Simulation summary

At the r2SCAN level, the (11-20) surface of β-MoSi2 (P6222) shows a γ_surf of 2.18 J/m2.